Calculated properties

Compound & System & Method & Remark & Result \\
\hline
m-HfO$_2$ ($\bar{1}$11) slab in vacuum (P21/c, 8 cation layers) & surface oxygen replaced by fluorine (2 F per O), 4 O exchanged per side per 44 Å² & r²SCAN+rVV10 & not checked against measurements & effective coordination number in cation layer 1 (counted from the surface, mean of both faces) 6.6; effective coordination number in cation layer 2 (counted from the surface, mean of both faces) 6.8; effective coordination number in cation layer 3 (counted from the surface, mean of both faces) 6.7; effective coordination number in cation layer 4 (counted from the surface, mean of both faces) 6.8 \\
antipolar o-ZrO$_2$ (100) film (Pbca, freestanding, 6 cation layers thick) & top and bottom surfaces each with 3 H$_2$O added per 27 Å², Miller indices of the 10.1 × 5.3 × 5.1 Å cell & r²SCAN+rVV10 & not checked against measurements & effective coordination number in cation layer 1 (counted from the surface, mean of both faces) 6.8; effective coordination number in cation layer 2 (counted from the surface, mean of both faces) 6.8; effective coordination number in cation layer 3 (counted from the surface, mean of both faces) 6.8 \\
a free-standing (100) film of 8 cation layers cut from tetragonal (P42/nmc) Hf0.5Zr0.5O2 & indexed on a 3.6 × 3.6 × 5.2 Å cell, Hf and Zr in alternate planes, with 2 H2O taken up on each face per 37 Å² cell & r²SCAN+rVV10 & not checked against measurements & effective coordination number in cation layer 1 (counted from the surface, mean of both faces) 6.3; effective coordination number in cation layer 2 (counted from the surface, mean of both faces) 7.1; effective coordination number in cation layer 3 (counted from the surface, mean of both faces) 6.6; effective coordination number in cation layer 4 (counted from the surface, mean of both faces) 6.7 \\